{"compound": "Cu2InBSe4", "space_group": "I-4, tetragonal", "system": "at 300 K", "method": "r²SCAN", "frequency below which heat is carried in 100 nm grains (50%) [cm-1]": 43, "frequency below which heat is carried in 100 nm grains (90%) [cm-1]": 87}
{"compound": "ordered Mg0.5Zn0.5Se0.5S0.5", "space_group": "R3m, rhombohedral", "method": "r²SCAN", "isochoric specific heat at 298 K [J/(g K)]": 0.453}
{"compound": "SrAs", "space_group": "P-62m", "method": "r²SCAN+rVV10 and r²SCAN", "strongest infrared line [cm-1]": 127, "strongest infrared line's intensity [km/mol]": 107, "total infrared intensity [km/mol]": 310, "highest polar longitudinal frequency [cm-1]": 200}
{"compound": "ZnMnSiO4", "space_group": "Cmcm, orthorhombic", "method": "r²SCAN+U", "remark": "without LO-TO splitting", "highest zone-center phonon frequency [cm-1]": 940}